First-principles data

r2SCAN+rVV10 predicts that PdN<sub>2</sub>Se (#63) has a colour parameter L* of 57, a CIE a* of 13, a b* of 3 and a CIELAB chroma C* of 13.